First-principles data

| Formula | Symmetry | System | Method | Result |
|---|---|---|---|---|
| (100) monoclinic ordered Cd0.4Zn0.6S surface | C2 | d_slab = 8.8 Å | r2SCAN meta-GGA | surface energy 0.92 J/m2 |
| Sc2Rh4Pt2B | I4/mmm | - | HSE06 hybrid DFT | density of states within about 0.4 eV of the Fermi level 0.518 states/eV per atom |